Formula	System	Theory	Remark	Result
gas-phase reaction CuCp(NCMe) → CuCp + MeCN	NCMe: acetonitrile	a collision-limit estimate on ωB97M(2)//PBE0-D3(BJ)	not checked against measurements	upper-bound log10 k(p→∞) at 200 °C, with k in s⁻¹ -1.0; upper-bound log10 k(p→∞) at 300 °C, with k in s⁻¹ 2.3; upper-bound log10 k(p→∞) at 400 °C, with k in s⁻¹ 4.6
gas-phase reaction Mo(NEt2)5 → Mo(NEt2)4 + NEt2	-	a collision-limit estimate on PBE0-D3(BJ)	not checked against measurements; at the collision or kT/h limit	upper-bound log10 k(p→∞) at 300 °C, with k in s⁻¹ 13.1; upper-bound log10 k(p→∞) at 400 °C, with k in s⁻¹ 13.1
gas-phase reaction CH3I → CH2I + H	-	a collision-limit estimate on PBE0-D3(BJ)	not checked against measurements	upper-bound log10 k(p→∞) at 200 °C, with k in s⁻¹ -27.7; upper-bound log10 k(p→∞) at 300 °C, with k in s⁻¹ -19.8; upper-bound log10 k(p→∞) at 400 °C, with k in s⁻¹ -14.2
the gas-phase reaction [SiMe2]2 → 2 SiMe2	-	a collision-limit estimate on PBE0-D3(BJ)	not checked against measurements	upper-bound log10 k(p→∞) at 200 °C, with k in s⁻¹ -8.2; upper-bound log10 k(p→∞) at 300 °C, with k in s⁻¹ -3.4; upper-bound log10 k(p→∞) at 400 °C, with k in s⁻¹ 0.0